Computed values

| Crystal | Space group | System | Method | Remark | Result |
|---|---|---|---|---|---|
| gas-phase silylation Ir(cod)Cp + SiH4 → Ir(SiH3)(cod) + CpH | - | cod: 1,5-cyclooctadiene | PBE0-D3(BJ)//ωB97X-D3(BJ) | not checked against measurements; a lower saddle may exist | transition-state enthalpy at 298 K (relative to the separated reactants, singlet path, step 1 of 2) 94.1 kJ/mol |
| thallium-doped GaAs (F-43m) with a dopant concentration of 6.9×10²⁰ atoms/cm³ (3.12% of the gallium replaced) | - | periodic neutral impurities, r2SCAN lattice of the undoped host, spin-orbit coupling neglected | TASK on r²SCAN geometries | not checked against measurements | shift of the valence band edge on doping (aligned at the host's cores) 0.038 eV; spectral weight kept by the valence band edge 98 %; share of the valence band edge on Tl 1.6 %; shift of the conduction band edge on doping (aligned at the host's cores) -0.027 eV; spectral weight kept by the conduction band edge 99 %; share of the conduction band edge on Tl 3.5 % |
| pristine Cu$_{2}$O(111) | - | surface Cu atom (bonded to O, and to N of the adsorbate; 0.3 Å below the adsorbate-free surface's top heavy atom) beside intact adsorbed SiMe3(NMe2), surface coverage 0.81 nm⁻² | r²SCAN ΔSCF on r²SCAN+rVV10 geometries | its lab check passed, but had no case like this; another termination may be more stable; the surface is metastable, as it has a lower form; less sure for a transition metal in a compound | core-level Cu 2p3/2 binding-energy shift (relative to the substrate's own line) 0.34 eV; initial-state part of the Cu 2p3/2 shift (relative to the substrate's own line) -0.20 eV; final-state (screening) part of the Cu 2p3/2 shift (relative to the substrate's own line) 0.54 eV |
| 4H-SiC | P6$_{3}$mc | phosphorus–vacancy complex ($\mathrm{P_{Si}}$–$\mathrm{V_{Si}}$), 4H polytype, charge -3, Cs symmetry, local vibrational mode: the 2nd highest of 3 found about its light atoms, mostly of atoms other than the defect's P, in a phonon gap | r²SCAN | its lab check passed, but had no case like this; the defect has a further local mode, which wasn't calculated | harmonic wavenumber 701 cm-1; harmonic wavenumber (¹³C in place of ¹²C at a C 1.85 Å from the defect's P) 684 cm-1 |
| reaction SiH3CH3* → SiH2CH3* + H* on Si-terminated CoSi2(111) precovered with 2.7 Me-amd per nm² | - | 1.49 nm² cell, Me-amd: N,N'-dimethylacetamidinate | optB88-vdW//rev-vdW-DF2 | the same calculation in rev-vdW-DF2 missed its lab check on clean surfaces' barriers; the layer has a lower arrangement that the search missed; counts from the reactant's rearranged layer; the top may be too high, as its layer is in a higher form than the reactant's; the clean surface's cell may differ in width; it binds differently on the clean surface | energy of the transition state less that on the clean surface, both relative to the gas 0.37 eV |
| Si(100)-(2×1), with one Br on each dimer atom | - | one impact of a neutral 50 eV Ar atom, incident at 30° from the normal, on a line that passes 1.73 Å from Br 2.1 Å above the top and 1.54 Å from Si 1.2 Å below the top, slab at 0 K, at the moment of the greatest force on the projectile | r²SCAN molecular dynamics | the slab is thin for this impact; one trajectory, not a mean | depth of the projectile (below the host's highest atom, negative above it) 1.44 Å |
| amorphous InGaZnO4 (cooled at 3 K/ps) | - | O atom (neighbours Zn at 1.98 Å (which has 4 O), In at 2.08 Å (5 O), In at 2.13 Å (5 O), In at 2.54 Å (4 O); 3.09 Å from the defect) at an O vacancy (charge 0; the missing O was bonded to 3 In; nearest metals In at 1.9 Å, In at 2.0 Å, In at 2.1 Å, Zn at 2.9 Å and Ga at 3.4 Å) | r²SCAN with half a core hole | such values missed their lab check; a learned potential made the glass | shift of the onset of the O K-edge absorption (relative to the same atom without the defect) -0.84 eV; shift of the centroid of the O K-edge absorption (relative to the same atom without the defect) -0.08 eV |
| InP | F$\bar{4}$3m | Bi on P's site at the P core of the 30° Shockley partial, Burgers vector 1/6⟨112⟩, line along ⟨110⟩, glide plane (111), core structure: glide set, with its core atoms paired along the line, one defect per 16.7 Å of line | r²SCAN | this method missed its lab check in Si | binding energy to the dislocation (positive if they attract, charge 0) 0.35 eV |
| an N dangling bond (backed by two Si) with added F near the interface of Si3N4 on the polar faces of GaN | - | 2.7 Å into the amorphous Si3N4 from interface 1, the Ga face, (0001), of GaN against Si3N4 | HSE06 | one site in one model; shallow levels aren't counted; a lower structure may be missing; the passivant doesn't stay bonded at the defect; the defect moves or rebonds away from this site | stable charge with the Fermi level at the VBM of GaN 0.00 e; stable charge with the Fermi level at the CBM of GaN -2 e |
| initially bare β-Si3N4(10-10), then modified (added HF: 0.8 per nm²) | - | recoil ejection of SiF from the surface, COM kick to SiF along the outward normal, E$_{recoil}$ = 15.37 eV, 3 Si-N bonds to slab, group's Si at depth 1.58 Å from topmost atom, A$_{cell}$ = 1.32 nm², T = 0 K, one run | r²SCAN molecular dynamics | - | magnetic moment within the SiF's atomic spheres (at 6.87 fs) 0.00 μB; magnetic moment within the SiF's atomic spheres (at 14.23 fs) 0.00 μB; magnetic moment within the SiF's atomic spheres (at 24.31 fs) 0.29 μB; magnetic moment within the SiF's atomic spheres (at 37.81 fs) 0.00 μB; magnetic moment within the SiF's atomic spheres (at 52.81 fs) 0.00 μB; magnetic moment within the SiF's atomic spheres (at 72.31 fs) 0.16 μB |
| gas-phase proton-transfer reaction TaI$_{5}$ + H$_{2}$O$_{2}$ → Ta(OOH)I$_{4}$ + HI | - | - | transition-state theory with Eckart tunneling on PW6B95-D3(BJ)//ωB97X-D3(BJ) | the same calculation in ωB97M-V missed its lab check on rates | log10 of the rate constant in cm³ molecule⁻¹ s⁻¹ (100 °C, high-pressure limit) -17.9; log10 of the rate constant in cm³ molecule⁻¹ s⁻¹ (200 °C, high-pressure limit) -17.3; log10 of the rate constant in cm³ molecule⁻¹ s⁻¹ (300 °C, high-pressure limit) -16.8; log10 of the rate constant in cm³ molecule⁻¹ s⁻¹ (400 °C, high-pressure limit) -16.4 |
| rutile SnO2 | P42/mnm | Ga on Sn's site next to Ga on Sn's site, charge -1, spin 1/2, about Cs symmetry, nucleus: Sn with 6 O at 2.04 to 2.18 Å, 2.18 Å from the atom with the most spin | DD-PBE0 on HSE06 geometries | - | net spin on the atom (in its Voronoi cell) -0.006 electrons |